Simulation summary

MgCe2Ni2 [P4/mbm], (100) surface plane, 11.2 Å thick by r2SCAN (remark: doubtful: the cell isn't fully relaxed) → surface energy 1.2 J/m²
Ta2WB2 [P4/mbm], (100) surface plane, 18.2 Å thick by HSE06 (remark: doubtful: it includes the strain energy of another functional's geometry) → surface energy 4.1 J/m²
BaV2F6 [P-31m], (11-20) surface, 8.3 Å film by PBEsol (remark: not the ground state) → surface energy 0.6 J/m²
La2PtGa [P21/m], (100) surface plane, 17.1 Å thick by MACE-MPA-0 (machine-learned potential) → surface energy 0.7 J/m²